When Hf2TiS5Se (space group Cm) is calculated with DFT-LDA (remark: doubtful: it includes the strain energy of another functional's geometry), the ΔHf is -1.5 eV per atom. When HfPt3S6Se2 (space group P3m1) is calculated with optPBE-vdW, the ΔHf is -0.8 eV per atom.